PBEsol on HSE06 geometries predicts that a substitutional Hg impurity at the Mg site in periclase (MgO) (charge +2, spin 1, about Oh symmetry) has a total net spin on mercury atoms of 0.39 electrons, a total net spin on magnesium atoms of 0.01 electrons and a total net spin on oxygen atoms of 1.60 electrons. DFT-PBEsol gives the band of the Al-Cl stretch of Cl bonded to Al (one mode per cell) at the reacting site before the step MoCl4* → MoCl3* + Cl* (earlier: MoCl5 dissociates at its bond to Cl) on Al(111) with no preadsorbed species (A_cell = 1.1 nm²) (remark: such values missed their lab check in r2SCAN+rVV10) a band position (harmonic approximation) of 425 1/cm.